1. adsorbate-free Co (0001) facet, surface Co atom (bonded to 9 Co, and to Ta of the adsorbate; 0.2 Å below the adsorbate-free surface's top heavy atom) beside the adsorbed product of the step TaCl5 → TaCl4* + Cl*, coverage 1.19 per nm²: r2SCAN ΔSCF on r2SCAN+rVV10 geometries (remark: its lab check passed, but had no case like this; the product may have lower forms; about the mean of a spin-split line) Co 2p3/2 CLS relative to the substrate component 0.29 eV, initial-state contribution to the Co 2p3/2 core-level shift relative to the substrate peak 0.10 eV, relaxation contribution to the Co 2p3/2 chemical shift with respect to the substrate peak 0.19 eV